First-principles data

Within SevenNet-l3i5 (machine-learned potential), monoclinic Ni3PdZr2HfAs4 (Pm, monoclinic) is found to have a ΔEf of -0.79 eV atom⁻¹.